tetragonal YC$_2$ (I4/mmm), substitutional Hf on the Y site (Hf$_\text{Y}$), 1 of 8 replaced
functional: PET-OMat-S (machine-learned potential)
ΔE$_{sub}$: 1.08 eV

chalcopyrite AlCuSe$_2$ (I-42d), substitutional S on the Se site (S$_\text{Se}$), 1 of 16 replaced
functional: r2SCAN+D3(BJ)
ΔE$_{sub}$: -0.53 eV

calcium zirconium iridium silicide CaZrIr$_4$Si$_4$ (P4/mmm), substitutional Pt on the Ir site (Pt$_\text{Ir}$), 1 of 12 replaced
functional: r2SCAN+SOC
remark: doubtful: it includes the strain energy of another functional's geometry
ΔE$_{sub}$: 0.18 eV

ordered WS$_{1.5}$Te$_{0.5}$, substitutional Bi on the W site (Bi$_\text{W}$) (next to 5 S and 1 Te) in a sheet, 1 of 12 replaced
functional: HSE06 hybrid DFT
ΔE$_{sub}$: 5.00 eV

Ru-Ir-Ni-Al compound RuIr$_2$NiAl$_4$ (P4mm), substitutional Ag on the Ir site (Ag$_\text{Ir}$) (14-fold site), 1 of 8 replaced
functional: DFT (PBEsol)
ΔE$_{sub}$: 2.20 eV

Mg-Y-Rh compound MgYRh (Pnma), substitutional Zn on the Mg site (Zn$_\text{Mg}$), 1 of 8 replaced
functional: DFT (PBEsol)
ΔE$_{sub}$: -0.22 eV

rhombohedral perovskite GaLaO$_3$, substitutional Y on the La site (Y$_\text{La}$), 1 of 6 replaced
functional: DFT (PBEsol)
ΔE$_{sub}$: 0.21 eV

hafnium molybdenum antimonide HfMoSb$_4$ (Cm), substitutional As on the Sb site (As$_\text{Sb}$) (next to 3 Hf and 2 Mo), 1 of 32 replaced
functional: PET-MAD-S 1.6 (machine-learned potential)
ΔE$_{sub}$: -0.33 eV

Sc-Zr-Rh compound ScZrRh$_2$ (Fm-3m), substitutional Hf on the Zr site (Hf$_\text{Zr}$), 1 of 8 replaced
functional: r2SCAN+D3(BJ)-ATM+SOC
ΔE$_{sub}$: -0.19 eV

lanthanum selenide LaSe$_2$ (P2$_1$/c), substitutional Bi on the Se site (Bi$_\text{Se}$) (next to 1 Se), 1 of 16 replaced
functional: r2SCAN meta-GGA
remark: doubtful
ΔE$_{sub}$: 1.24 eV

Pt-Al compound Pt$_2$Al$_3$ (P-3m1), substitutional Hf on the Al site (Hf$_\text{Al}$) (6-fold site), 1 of 18 replaced
functional: PET-OMAD-S (machine-learned potential)
ΔE$_{sub}$: 0.67 eV

tantalum nitride TaN (I4$_1$md), substitutional S on the N site (S$_\text{N}$), 1 of 18 replaced
functional: SevenNet-0 (machine-learned potential)
ΔE$_{sub}$: 2.19 eV